First-principles data

Task: estimate the hybrid DFT (HSE06) result for PtTiSn2S4Te4 [Cm, monoclinic] (remark: doubtful: it includes the strain energy of another functional's geometry).
Answer: alloy formation enthalpy from the Imm2 parent compounds SnPtS2Te2 and SnTiS2Te2 7.838 meV per atom